{"formula": "bare monoclinic HfO2(001)", "case": "surface Hf atom (bonded to 6 O, and to O of the adsorbate; 1.2 Å below the adsorbate-free surface's top heavy atom) beside adsorbed atomic O, coverage 0.95 per nm²", "xc": "r2SCAN ΔSCF on r2SCAN+rVV10 geometries", "remark": "its lab check passed, but had no case like this; the surface is metastable, as it has a lower form; its calibration, in a metal, may not carry over; less sure for a transition metal in a compound", "binding energy Eb of the hafnium 4f7/2 level with respect to the vacuum level of the surface without adsorbates (calibrated to one measured line) [eV]": 22.09}